Computed values

C substituting for one Rh atom at a depth of 1.2 Å in Rh(110), optimized geometry has C off its nominal site by BEEF-vdW on rescaled rev-vdW-DF2 geometries (remark: the same calculation in rev-vdW-DF2 missed its lab check on pure metals) => substitutional incorporation energy (C supplied by gaseous CH₄ minus 2 H₂, displaced Rh going to crystalline Rh) 2.45 eV, energy of the impurity at this site relative to the same kind of site 5.2 Å deep (negative means more stable here) -0.87 eV
interstitial Mo in a-Si:H with 10 at.% H, εF = Eg/2, referenced to the VBM by DD-PBE0 on r2SCAN geometries (remark: not checked against measurements; a learned potential made the glass; no lower charge was tried) => equilibrium charge state 0.00 e
hydroxylated (1̄11) face of monoclinic-phase HfO₂ bearing 2.3 terminal and 2.3 bridging OH groups per square nanometer, adsorbed product of the step O-Hf(OMe)3* + H2O → O-Hf(OH)(OMe)2* + MeOH (earlier: Hf(OMe)4 monomer binds at O-H and loses OMe as MeOH), adsorbed at a surface density of 0.76 × 10¹⁴ per cm² by r2SCAN on r2SCAN+rVV10 geometries (remark: the product may have lower forms) => adsorbate-induced vacuum level shift relative to the adsorbate-free surface -0.72 eV
substitutional Rh on one Al site 2.3 Å below the Al-terminated θ-CuAl₂(001) surface by BEEF-vdW on rescaled rev-vdW-DF2 geometries (remark: the same calculation in rev-vdW-DF2 missed its lab check on pure metals) => reaction energy ΔE for host + Rh(s) → Rh-substituted host + Al(s) -0.93 eV, energy of the impurity at this site relative to the same kind of site 4.7 Å deep (negative means more stable here) 0.01 eV
the aqueous cleavage of the Si-O bond of Si(OSiH3)F2-OSiH3 (a cluster model of SiO2) by HF2⁻, 3 further explicit waters, etchant at 1 mol/L, associative path by PBE0-D3(BJ)/SMD//B3LYP-D4 (remark: this method missed its lab check; in ωB97M-V/SMD it lies below a neighboring minimum, so is no barrier from that side) => first transition-state free energy referenced to the reactants at infinite separation (silicon–fluorine bond formation, 25 °C) 33.9 kJ/mol
an extra Ru atom in hydrogenated amorphous silicon carbonitride (SiCN:H) with 39% H, charge +2, Fermi level at mid-gap, mean over cells' lowest sites by r2SCAN+rVV10 on r2SCAN geometries (remark: not checked against measurements; the glass is a bond-switching model; the glass settled further in some cells) => solution energy relative to bulk Ru 4.63 eV, E_sol (ref. free Ru atom) -2.04 eV
hydroxylated alpha-Al₂O₃ (0001) surface with 15.3 bridging OH groups per square nanometre, reaction O-H* + (O)2AlEt* → (O)3Al* + C2H6 (later ligand exchange; following O-H* + AlEt3 → O-AlEt2* + C2H6 and then O-H* + O-AlEt2* → (O)2AlEt* + C2H6; the grafted Al is bonded to one Al, two O and one OH of the surface), 1.37 nm² surface cell by rev-vdW-DF2//r2SCAN+rVV10 (remark: not checked against measurements) => energy change of reaction, final state = separated products 1.64 eV, energy change of reaction to the separated products at the most favorable site identified 1.31 eV
isolated neutral Ti–Fe atom pair, pair energy minus the sum of the isolated-atom energies, lowest state found by scalar-relativistic CCSD(T) (remark: not checked against measurements; less sure, as one determinant describes the pair poorly) => potential energy of interaction with the atoms 1.3 Å apart 5.025 eV, potential energy of interaction with the atoms 1.4 Å apart 1.155 eV, potential energy of interaction with the atoms 1.5 Å apart -0.486 eV